crystal; space group; case; theory; remark; result
LaTaO4; Cmc21; Pt substituting for Ta, 1 in 4; HSE06 hybrid DFT; -; "unit cell dimension a 3.905 Å; cell parameter along the b axis 14.76 Å; unit-cell parameter c 5.611 Å; average distance from the dopant site to its 6 nearest neighbors 1.977 Å; relative variation of the volume per atom -1.650 %"
tetragonal CuGe₂Hf; P4/nmm; -; r2SCAN meta-GGA; -; "unit cell dimension a 3.765 Å; unit-cell parameter c 9.103 Å"
triclinic ReSSe₇W₃; P1; substitutional vanadium impurity at the W site (next to 2 S and 4 Se), 1 out of 6; r2SCAN+D3(BJ); -; "unit cell dimension a 3.296 Å; cell parameter along the b axis 5.677 Å; unit-cell parameter c 13.09 Å; average distance from the dopant site to its 6 nearest neighbors 2.447 Å; relative variation of the volume per atom -1.967 %"
orthorhombic O₃Sr₂Zn; Immm; -; GGA-PBEsol; -; "unit cell dimension a 3.459 Å; cell parameter along the b axis 3.972 Å; unit-cell parameter c 12.87 Å; crystal density 5.421 g/cm³; mean nearest-neighbor separation 2.165 Å; Zn–neighbour distance averaged over the 4 closest atoms 2.008 Å"
monoclinic AlHf₅Sn₂; C2/c; -; r2SCAN meta-GGA; -; "unit cell dimension a 12.33 Å; cell parameter along the b axis 11.03 Å; unit-cell parameter c 5.516 Å"
RhPdZnGa; P4mm; -; r2SCAN meta-GGA; -; "unit cell dimension a 3.040 Å; unit-cell parameter c 5.952 Å"
TlSe-type InGaTe2; I4/mcm; S substituting for Te, 25% S; r2SCAN meta-GGA; -; "unit cell dimension a 8.451 Å; unit-cell parameter c 6.584 Å; average distance from the dopant site to its 2 nearest neighbors 2.292 Å; relative variation of the volume per atom -4.971 %"
Y2Co2Zn; P4/mbm; Cd substituting for Zn, 1 in 6; r2SCAN meta-GGA; doubtful: the cells may be in different spin or electronic states, so their differences needn't come from the stated change; "unit cell dimension a 7.025 Å; unit-cell parameter c 3.920 Å; relative variation of the volume per atom 5.958 %"
CuHg2AlS4; I-4; -; r2SCAN meta-GGA; -; "unit cell dimension a 5.648 Å; unit-cell parameter c 10.94 Å"
tetragonal GaGe₄La₂Ni₃; P-4m2; -; r2SCAN meta-GGA; -; "unit cell dimension a 4.200 Å; unit-cell parameter c 10.01 Å"
tetragonal AlScZr; I4mm; substitutional Hf impurity at the Zr site, 1 out of 9; r2SCAN meta-GGA; -; "unit cell dimension a 3.183 Å; unit-cell parameter c 12.38 Å; average distance from the dopant site to its 12 nearest neighbors 3.101 Å; relative variation of the volume per atom -0.267 %"
Zn2TiO4; P4322; Ge substituting for Zn (6-fold site), 1 in 8; r2SCAN meta-GGA; -; "unit cell dimension a 6.043 Å; unit-cell parameter c 8.417 Å; average distance from the dopant site to its 6 nearest neighbors 2.174 Å; relative variation of the volume per atom 1.887 %"